formula; space group; functional; work function [eV]
(101̄1)-oriented Y₅Ge₃ surface; P6₃/mcm, no. 193; r2SCAN+rVV10; 3.15